First-principles data

Within HSE, orthorhombic Sn2Pb2HgTe5 (Imm2) is found to have an E_form of -0.29 eV per atom. tetragonal HgCdS2 (I-42d) was studied in r²SCAN, where its E_form equals -0.52 eV per atom. monoclinic Pd2Rb3KO4 (Cm) was studied in r²SCAN, where its E_form equals -1.13 eV per atom. Within r²SCAN, Ba2Mn2FeCoP4 (C222) (remark: doubtful: a missing or small moment may come from starting with too little spin, or none) is found to have an E_form of -0.76 eV per atom. SrCa2LaRh (P4/mmm) was studied in DFT-LDA, where its E_form equals -0.26 eV per atom. Within DFT-LDA, monoclinic Te5Se3O16 (Pm) (remark: doubtful: it includes the strain energy of another functional's geometry) is found to have an E_form of -1.17 eV per atom. orthorhombic Cu2SiSe3 (Imm2) was studied in r²SCAN+D3(BJ)+SOC, where its E_form equals -0.33 eV per atom. trigonal Ga2Au2MgSr (P-3m1) was studied in HSE, where its E_form equals -0.61 eV per atom. SrCaLa4In2N2 (I4/mmm) was studied in BLYP, where its E_form equals -0.93 eV per atom. Within N12, AuPdSn (F-43m) is found to have an E_form of -0.11 eV per atom. rhombohedral Cu3Sr2Ge (R-3m) was studied in rMS-RPBEl (remark: doubtful: it includes the strain energy of another functional's geometry), where its E_form equals -0.03 eV per atom. Within GGA-PBEsol, CaCuGeSi2 (I4mm) is found to have an E_form of -0.31 eV per atom. Within DFT-LDA, tetragonal KCs2OI (P4/mmm) is found to have an E_form of -1.65 eV per atom. orthorhombic VMgO3 (Cmcm) was studied in HSE, where its E_form equals -2.79 eV per atom. cubic MnHf3O (Pm-3m) was studied in HSE, where its E_form equals -0.94 eV per atom. Within RPA@r²SCAN, cubic PdScP (F-43m) is found to have an E_form of -1.07 eV per atom. Within GGA-PBEsol, monoclinic NbLuS3O (C2) is found to have an E_form of -1.65 eV per atom. Within PET-MAD-S 1.6 (machine-learned potential), orthorhombic Ru2C (Pnnm) is found to have an E_form of 0.30 eV per atom. tetragonal SnGe4C (I-4m2) was studied in r²SCAN, where its E_form equals 0.51 eV per atom. Within GGA-PBEsol, triclinic InSr2NaI4Br2 (P1) is found to have an E_form of -1.61 eV per atom. Within HSE, Sc4ZrCu (P4/mmm) (remark: doubtful: it includes the strain energy of another functional's geometry) is found to have an E_form of -0.07 eV per atom. Within SevenNet-l3i5 (machine-learned potential), RbCsPb2As2 (C2/m) is found to have an E_form of -0.36 eV per atom. Within HSE, hexagonal Ir2B (P6_3/mmc) is found to have an E_form of -0.22 eV per atom. Within r²SCAN, trigonal AlGa2N2As (P3m1) is found to have an E_form of -0.51 eV per atom. Within GGA-PBEsol, hexagonal In3RuIr2Mg3 (P-62m) is found to have an E_form of -0.08 eV per atom. Within r²SCAN+rVV10, orthorhombic ZnHgPb2Te4 (Pmm2) (remark: doubtful: it relaxed to a cell whose proportions differ from the given one's by over 8%) is found to have an E_form of -0.21 eV per atom. monoclinic PtTiZr2Si4 (Pm) was studied in DFT-LDA (remark: doubtful: it includes the strain energy of another functional's geometry), where its E_form equals -0.76 eV per atom. Within SCAN, rhombohedral Al2Ga2As3Sb (R3m) (remark: doubtful: it includes the strain energy of another functional's geometry) is found to have an E_form of -0.39 eV per atom. Cs2KMoF6 (Fm-3m) was studied in r²SCAN+D3(BJ)-ATM, where its E_form equals -2.98 eV per atom. NiAs-type IrSb was studied in GGA-PBEsol, where its E_form equals -0.19 eV per atom. Within WC, rhombohedral AlIn3P2As2 (R3m) (remark: doubtful: it includes the strain energy of another functional's geometry) is found to have an E_form of -0.27 eV per atom. Within GGA-PBEsol, orthorhombic TlK2NaBr4 (Cmmm) is found to have an E_form of -1.56 eV per atom.